Calculated properties

[LDA] zinc blende GaSb (F-43m), Rh_{Ga} center, on 1 of 16 sublattice sites (remark: doubtful: the moment doesn't fit the electron count, so bands are partly filled on this k-mesh): total spin magnetic moment of the cell = 0.654 μB, largest on-site spin moment = 0.222 μB
[HSE06] In4BiSb3 (I4mm) (remark: doubtful: it includes the strain energy of another functional's geometry): E_f = 0.00 eV/atom
[MS0] SrMg6Al2 (P4/mmm), Ca_{Sr} center, on 1 of 4 sublattice sites: substitution energy = 0.27 eV
[SCAN+rVV10] MgTiIrRh (F-43m), neutral Rh-on-Mg antisite, 32-atom cell, from the pure elements (remark: doubtful: it includes the strain energy of another functional's geometry): E_form = 2.64 eV
[HSE06] Ga2Si2O7 (P21/c), (010) surface, 9.4 Å film: EA = 4.40 eV
[LDA] MoCr4 (100) (I4/m), 16.1 Å thick (remark: doubtful: it includes the strain energy of another functional's geometry): surface formation energy = 3.55 J m⁻²
[r2SCAN] Eu2Sn2O7 (Fd-3m), neutral Eu vacancy, 44-atom cell, from the pure elements: E_form = 12.54 eV
[r2SCAN] Ti3Zr2C2N3 (C2/m): a-axis length = 10.43 Å, length of lattice vector b = 3.142 Å, unit-cell parameter c = 7.684 Å, mass per unit volume = 5.963 g/cm³, average distance from each atom to its closest neighbor = 2.157 Å, angle between the a and c axes of the conventional cell = 119.9 deg
[HSE06] MgSc2In (Pmmm) (remark: doubtful: it includes the strain energy of another functional's geometry): E_f = -0.32 eV/atom
[PET-OMAD-S (machine-learned potential)] Zr3Ti3GeSi2 (10-10) (P-62m), 12.2 Å thick: surface formation energy = 2.22 J m⁻²
[r2SCAN+D3(BJ)-ATM] Ti2SiN (P63/mmc), neutral N-on-Si antisite, 32-atom cell, from the pure elements: E_form = 1.07 eV
[HSE06] CaLa2ZrO6 (R-3), (11-20) surface, 8.9 Å film: ionization potential (IP) = 6.13 eV
[HSE06] In6NPSb4 (Pmm2), Ge substituting for Sb (site 1 of 2), 1 in 8: D(E) averaged from about 0.4 eV below to about 0.4 eV above E_F = 0.130 states/eV per atom
[HISS] HoSI (Pmmn): net spin moment = 1.33 μB/atom
[PBEsol] Co3ZnGa2 (P4/mmm): cell volume per atom = 11.4 Å³/atom
[BLYP] Sn4OF6 (P212121), (001) surface, 8.0 Å film: ionization potential (IP) = 5.70 eV
[AM05] TiCoNi2Si2 (P21/m), neutral Ni vacancy (4-fold site), 24-atom cell, from the pure elements (remark: doubtful: it includes the strain energy of another functional's geometry): E_form = 2.05 eV
[rev-vdW-DF2] NbV3S12 (P1): E_f = -0.82 eV/atom
[PBEsol] CdMgHg2S3Se (Pm) (remark: doubtful: the gap is so narrow that the bands may be inverted): hole eff. mass (directional harmonic avg.) = 0.137 m0
[r2SCAN] LaPd2Ga (11-20) (R-3m), 13.1 Å thick: average distance from each atom to its closest neighbor = 2.692 Å, slab thickness d between the centres of the outermost atoms = 10.97 Å, minimum atomic pair distance r_min = 2.542 Å
[PBEsol] Ta2AuAl (100) (I4/mmm), 5.8 Å thick: D(E) averaged from about 0.2 eV below to about 0.2 eV above E_F = 0.835 states/eV per atom
[BEEF-vdW] Mg3Cd2Zn2O7 (Cm), neutral Cd-on-Zn antisite (site 2 of 2), 42-atom cell, from the pure elements (remark: doubtful: it includes the strain energy of another functional's geometry): E_form = 1.36 eV
[mTASK] Na3AsS4 (Pmn2_1): median of the optical transition energies = 10.07 eV
[r2SCAN+rVV10] PbZnO2 (P4mm): calculated min. direct gap = 1.425 eV
[rVV10] Sn3O4 (P21/c), Te substituting for Sn (3-fold site), 1 in 12: substitution energy = 2.85 eV
[PBEsol] Be3ZnCd2Se3Te3 (P31m), (10-10) surface, 12.2 Å film: average distance from each atom to its closest neighbor = 2.335 Å, slab thickness d between the centres of the outermost atoms = 10.47 Å, minimum atomic pair distance r_min = 2.137 Å
[r2SCAN] HfPdSb (010) (Pnma), 8.7 Å thick: average distance from each atom to its closest neighbor = 2.691 Å, slab thickness d between the centres of the outermost atoms = 7.285 Å, minimum atomic pair distance r_min = 2.606 Å
[HSE06] LaFeCoB2 (I-4m2) (remark: doubtful: the average over energy may be far from the value at the Fermi level itself, and can even change the other way): D(E) averaged from about 0.4 eV below to about 0.4 eV above E_F = 0.221 states/eV per atom
[r2SCAN] NaPt3O4 (Pm-3n), Sn_{Pt} center, on 1 of 12 sublattice sites: D(E) averaged from about 0.4 eV below to about 0.4 eV above E_F = 0.127 states/eV per atom
[MGGAC] TlBr2I (C2/m), Se_{Br} center, on 1 of 16 sublattice sites: total spin magnetic moment of the cell = 1.008 μB, largest on-site spin moment = 0.405 μB
[PET-MAD-S 1.6 (machine-learned potential)] Ti2NbAl9 (001) (Immm), 17.2 Å thick: surface formation energy = 1.90 J m⁻²
[HSE06] HfTi3Ni3Si5 (Pm), V_{Ti}⁰ center (next to 3 Ni, 7 Si and 2 Ti), 24 atoms/cell: D(E) averaged from about 0.4 eV below to about 0.4 eV above E_F = 0.456 states/eV per atom